{"compound": "ordered Ga0.2Al0.8P0.2As0.8", "space_group": "R3m, No. 160", "system": "neutral As vacancy (V_As) (site 3 of 4), 40 atoms per supercell", "method": "DFT-PBE", "mean outward shift of the defect site's first shell of neighbours [Å]": -0.220, "largest shift of a host atom [Å]": 0.455}